First-principles data

According to r²SCAN, In3P2Sb [Cm, #8] has a Sb–neighbour distance averaged over the 4 closest atoms of 2.764 angstrom. At the PBEsol level, BiScNa2S4 [P2/m, #10] shows a θD from elastic constants of 323.0 K. At the HSE06 level, GaZnZr2Sc4C2 [I4/mmm, #139] (remark: doubtful: the cell and its end members may not have kept one structure) shows an excess enthalpy over a mechanical mixture of P4/mmm Sc2ZrGaC and P4/mmm Sc2ZrZnC of -14.36 meV per atom. According to HSE06, Ga2In3As4Sb [R3m, #160] (remark: doubtful: it includes the strain energy of another functional's geometry) has a ΔHf of -0.3 eV per atom. According to rMS-RPBEl, TlAgTe [Cmcm, #63] has a harmonic mean of the directional hole effective masses of 0.367 m₀. According to HSE06, HgCdMg2Se4 [Pm, #6] ((100)-plane biaxial strain: +0.5%) has a calculated bandgap of 1.7 eV. At the HSE06 level, CaO2 (calcium peroxide) [C2/c, #15] ((001) in-plane biaxial strain of -4.5%, no out-of-plane cell relaxation) shows a calculated bandgap of 5.3 eV. According to PET-OMat-S (machine-learned potential), AlTa2C [R3m, #160] has a K0 of 188 GPa. Measurements on AlTa2C (MAX phase, P63/mmc) find a bulk modulus of 251 GPa. According to HSE06, Ru3ZnGa2 [P4/mmm] has a calculated bandgap of 0.0 eV. At the MACE-MPA-0 (machine-learned potential) level, CdMg5S2Se4 [P1, #1] shows an isotropic shear modulus μ (Hill approximation) of 17.23 GPa, a Young's modulus (Voigt–Reuss–Hill average) of 46.26 GPa, a Poisson's ratio from the Hill-averaged bulk and shear moduli of 0.342, a longitudinal wave velocity of the polycrystalline aggregate of 4.718 km/s, a polycrystalline transverse sound velocity of 2.310 km/s and a θD from elastic constants of 259.7 K. According to LDA, BeRbP [P63/mmc, #194] (remark: doubtful: it includes the strain energy of another functional's geometry) has a ΔHf of -0.4 eV per atom. At the PBEsol level, MgGa2Se4 (magnesium gallium selenide) [I-42m, #121] (remark: doubtful) shows a static dielectric constant of 10. According to PBEsol, ZrHfSi [Ima2, #46] has an electronic density of states near the Fermi level (within about 0.4 eV) of 0.519 states/eV per atom, a max. Γ phonon freq. (computed cell) of 348.7 cm-1 and an excess enthalpy over a mechanical mixture of I4/mcm Hf2Si and I4/mcm Zr2Si of 2.459 meV per atom. At the r2SCAN+SOC level, In4P3As [P3m1] shows a volume per atom of 26 Å³ per atom. At the AM05 level, AlNbO4 (aluminium niobate) [F-43m, #216] shows a lowest optical phonon frequency at Γ (imaginary shown as negative) of 54.42 cm-1, a mean electronic dielectric constant ε∞ of 2.301, a mean long-wavelength refractive index of 1.517 and a double refraction (ne − no) of 0.000. At the r²SCAN level, CuMg [P4/mmm, #123] shows a ρab (phonon-limited, 300 K) of 4.013 μΩ-cm, a phonon-limited resistivity along the c axis at 300 K of 3.991 μΩ-cm, an electron-phonon coupling constant λ of 0.260 and a mean free path of electrons at 300 K of 22.15 nm.